With binary-encounter-Bethe (BEB) theory on Hartree-Fock orbitals with an ωB97M-V threshold, we obtain for gaseous BN (name: boron mononitride) (remark: not checked against measurements) a total ionisation cross section σ$_{ion}$ for 12 eV electrons of 0.0278 Å², a total ionisation cross section σ$_{ion}$ for 15 eV electrons of 0.391 Å², a total ionisation cross section σ$_{ion}$ for 20 eV electrons of 1.22 Å², a total ionisation cross section σ$_{ion}$ for 30 eV electrons of 2.32 Å², a total ionisation cross section σ$_{ion}$ for 50 eV electrons of 3.24 Å² and a total ionisation cross section σ$_{ion}$ for 70 eV electrons of 3.45 Å².

Calculations on gaseous LuBr3 (name: lutetium tribromide) with binary-encounter-Bethe (BEB) theory on Hartree-Fock orbitals with an ωB97M-V threshold (remark: not checked against measurements; Hartree-Fock's electronic state may differ from DFT's) yield a total ionisation cross section σ$_{ion}$ for 12 eV electrons of 0.319 Å², a total ionisation cross section σ$_{ion}$ for 15 eV electrons of 3.10 Å², a total ionisation cross section σ$_{ion}$ for 20 eV electrons of 7.14 Å², a total ionisation cross section σ$_{ion}$ for 30 eV electrons of 11.6 Å², a total ionisation cross section σ$_{ion}$ for 50 eV electrons of 14.7 Å² and a total ionisation cross section σ$_{ion}$ for 70 eV electrons of 15.0 Å².

Calculations on gaseous AsH2(CF3) (name: (trifluoromethyl)arsine) with binary-encounter-Bethe (BEB) theory on Hartree-Fock orbitals with an ωB97M-V threshold (remark: not checked against measurements) yield a total ionisation cross section σ$_{ion}$ for 12 eV electrons of 0.163 Å², a total ionisation cross section σ$_{ion}$ for 15 eV electrons of 0.700 Å², a total ionisation cross section σ$_{ion}$ for 20 eV electrons of 1.95 Å², a total ionisation cross section σ$_{ion}$ for 30 eV electrons of 4.47 Å², a total ionisation cross section σ$_{ion}$ for 50 eV electrons of 6.99 Å² and a total ionisation cross section σ$_{ion}$ for 70 eV electrons of 7.86 Å².

With binary-encounter-Bethe (BEB) theory on Hartree-Fock orbitals with an ωB97M-V threshold, we obtain for gaseous OsO2F2 (name: difluorodioxoosmium) (remark: not checked against measurements; Hartree-Fock's electronic state may differ from DFT's) a total ionisation cross section σ$_{ion}$ for 12 eV electrons of 0.0568 Å², a total ionisation cross section σ$_{ion}$ for 15 eV electrons of 0.246 Å², a total ionisation cross section σ$_{ion}$ for 20 eV electrons of 1.05 Å², a total ionisation cross section σ$_{ion}$ for 30 eV electrons of 3.55 Å², a total ionisation cross section σ$_{ion}$ for 50 eV electrons of 6.27 Å² and a total ionisation cross section σ$_{ion}$ for 70 eV electrons of 7.41 Å².

Calculations on gaseous TaCl5(AsH3) (name: (arsine)pentachlorotantalum) with binary-encounter-Bethe (BEB) theory on Hartree-Fock orbitals with an ωB97M-V threshold (remark: not checked against measurements; Hartree-Fock's electronic state may differ from DFT's) yield a total ionisation cross section σ$_{ion}$ for 12 eV electrons of 0.262 Å², a total ionisation cross section σ$_{ion}$ for 15 eV electrons of 2.35 Å², a total ionisation cross section σ$_{ion}$ for 20 eV electrons of 8.28 Å², a total ionisation cross section σ$_{ion}$ for 30 eV electrons of 16.0 Å², a total ionisation cross section σ$_{ion}$ for 50 eV electrons of 22.1 Å² and a total ionisation cross section σ$_{ion}$ for 70 eV electrons of 23.2 Å².